| Compound | Space group | Case | Method | Ionization energy [eV] |
|---|---|---|---|---|
| WTeSe | P-3m1 | (0001) facet | r²SCAN+rVV10 | 4.8 |